Computed values

Ta8Nb5 (P-1, triclinic), neutral Ta_Nb defect (site 3 of 3), 26-site supercell / DFT-r2SCAN / mean outward NN displacement Δr around the defect: 0.011 Å / maximum host-atom displacement: 0.024 Å
Sc2BiSe (R3m, rhombohedral), neutral v_Se defect, 28-site supercell / DFT-r2SCAN / mean outward NN displacement Δr around the defect: 0.032 Å / maximum host-atom displacement: 0.084 Å
ordered Hf0.2Ti0.8C (I4/mmm, tetragonal), neutral v_Ti defect (site 2 of 2), 50-site supercell / DFT-r2SCAN (remark: doubtful: the cell's symmetry or starting geometry may have kept it from a lower structure) / mean outward NN displacement Δr around the defect: 0.077 Å / maximum host-atom displacement: 0.091 Å
ordered AlAs0.25Sb0.75 (I-42m, tetragonal), neutral v_Sb defect (site 3 of 3), 32-site supercell / DFT-r2SCAN / mean outward NN displacement Δr around the defect: -0.245 Å / maximum host-atom displacement: 0.882 Å
Hg2ZnSeTe2 (P3m1), neutral Hg vacancy (next to 1 Se and 3 Te), 24-atom cell / DFT-r2SCAN / mean outward NN displacement Δr around the defect: -0.289 Å / maximum host-atom displacement: 0.330 Å
CdHg5Te6 (P3m1), neutral Hg vacancy (site 1 of 5), 36-atom cell / DFT-r2SCAN / mean outward NN displacement Δr around the defect: -0.231 Å / maximum host-atom displacement: 0.309 Å
Zr3Co2Ga4 (P-6, hexagonal), neutral Ga_Co defect (next to 3 Ga and 6 Zr), 27-site supercell / DFT-r2SCAN / mean outward NN displacement Δr around the defect: 0.084 Å / maximum host-atom displacement: 0.113 Å
MgHg2Zn2Te5 (Cm, monoclinic), neutral Zn_Hg defect (site 1 of 2), 30-site supercell / DFT-r2SCAN / mean outward NN displacement Δr around the defect: -0.150 Å / maximum host-atom displacement: 0.166 Å